{"formula": "In2O3 (Ia-3) with Ta on 1.56% of the In sites (4.8×10²⁰ cm⁻³)", "case": "periodic array of neutral dopants, site beside 6 O, at the undoped r2SCAN lattice, site symmetry 2", "xc": "r2SCAN", "remark": "not checked against measurements; another form is close in energy, and other methods may prefer it", "average Ta nearest-neighbor distance [Å]": 2.019, "min. NN distance of Ta [Å]": 1.956, "longest first-neighbour distance around the tantalum atom [Å]": 2.132, "off-centre displacement of tantalum [Å]": 0.02, "average nearest-neighbor distance of the replaced atom in the undoped crystal [Å]": 2.189, "average linear lattice expansion if the cell were free to relax [%]": 0.121}